Simulation summary

When halite (sodium chloride) is calculated with PBEsol, the calculated band gap is 5.00 eV. As measured, it has a band gap of 8.97 eV.